SrAs2P (C2/m) by HSE06 → assured density-of-states mass of the holes in HSE06 0.34 mₑ